Computed values

Compound & Space group & Case & Functional & Remark & Net spin on the atom (in its Voronoi cell) [electrons] \\
\hline
zinc blende gallium monophosphide & F-43m & P monovacancy, charge 0, spin 1/2, about Cs symmetry, nucleus: P with 4 Ga at 2.35 to 2.38 Å, 4.57 Å from the atom with the most spin, mean of 2 alike & DD-PBE0 on HSE06 geometries & this charge is never the stable one & 0.039 \\
4H-carborundum & - & Si monovacancy paired with an interstitial H atom, 4H polytype, charge -2, spin 1/2, on the quasi-cubic site of Si, about C1 symmetry, nucleus: Si with 4 C at 1.84 to 1.90 Å, 1.84 Å from the atom with the most spin & PBEsol on HSE06 geometries & - & 0.017 \\
diamond cubic elemental silicon & - & Au substitutional paired with an interstitial F atom, charge -1, spin 1/2, about Cs symmetry, nucleus: Au with 3 Si at 2.34 to 2.43 Å and 1 F at 2.47 Å, part of the defect, 2.43 Å from the atom with the most spin & PBEsol on HSE06 geometries & a mean over unlike nuclei or directions; sensitive to the k-mesh & 0.119 \\
baddeleyite-type hafnium(IV) oxide & - & substitutional Mg impurity at the Hf site paired with an O monovacancy, charge +1, spin 1/2, on the O site with 3 Hf at a mean 2.08 Å, about C1 symmetry, nucleus: Hf with 7 O at 2.04 to 2.28 Å, 2.28 Å from the atom with the most spin & r2SCAN on HSE06 geometries & this charge is never the stable one & -0.010 \\
zinc-blende SiGe & F-43m & interstitial Cu, an ordered alloy, charge 0, spin 1/2, about Td symmetry, nucleus: Si with 4 Ge at 2.40 Å, 9.9 Å from the atom with the most spin, mean of 12 alike & PBEsol on HSE06 geometries & probably depends on the cell's size & 0.006 \\
cubic yttrium sesquioxide & Ia-3 & Y monovacancy, charge -2, spin 1/2, on the Y site with 6 O at a mean 2.28 Å, about C1 symmetry, nucleus: Y with 6 O at 2.23 to 2.32 Å, 2.3 Å from the atom with the most spin & DD-PBE0 on HSE06 geometries & this charge is never the stable one & -0.006 \\
rutile SnO2 & P42/mnm & Mg on Sn's site, charge -1, spin 1/2, about Cs symmetry, nucleus: Sn with 6 O at 2.01 to 2.14 Å, 2.14 Å from the atom with the most spin & DD-PBE0 on HSE06 geometries & - & -0.006 \\
α-quartz silicon(IV) oxide & - & substitutional B impurity at the Si site paired with a substitutional P impurity at the Si site, charge +1, spin 1/2, about C1 symmetry, nucleus: P with 4 O at 1.51 to 1.54 Å, part of the defect, 3.87 Å from the atom with the most spin & r2SCAN on HSE06 geometries & - & -0.001 \\
w-aluminium nitride & - & substitutional Si impurity at the N site, charge 0, spin 1/2, about C1 symmetry, nucleus: Si with 4 Al at 2.22 to 2.27 Å, part of the defect and with the most spin & PBEsol on HSE06 geometries & - & 0.436 \\
baddeleyite (zirconium(IV) oxide) & - & substitutional N impurity at the O site paired with an O monovacancy, charge 0, spin 1/2, on the O site with 4 Zr at a mean 2.21 Å and the O site with 3 Zr at a mean 2.09 Å, about C1 symmetry, nucleus: Zr with 5 O at 2.09 to 2.18 Å and 1 N at 2.12 Å, 4.14 Å from the atom with the most spin & PBEsol on HSE06 geometries & - & 0.173 \\
beta-Si3N4 & P63/m & Ti on Si's site next to a vacancy of N, charge -3, spin 1, on the N site with 3 Si at a mean 1.74 Å, about Cs symmetry, nucleus: Si with 4 N at 1.65 to 1.76 Å, 3.31 Å from the atom with the most spin, mean of 2 alike & PBEsol on HSE06 geometries & the ground state is unsure & 0.014 \\
ordered Hf0.5Zr0.5O2 & Pc & substitutional Al impurity at the Zr site paired with an O monovacancy, polar orthorhombic phase, Hf and Zr in alternate (001) planes, charge +2, spin 1/2, on the O site with 2 Hf and 2 Zr at a mean 2.19 Å, about C1 symmetry, nucleus: Hf with 6 O at 2.00 to 2.21 Å, 3.26 Å from the atom with the most spin & PBEsol on HSE06 geometries & - & -0.004 \\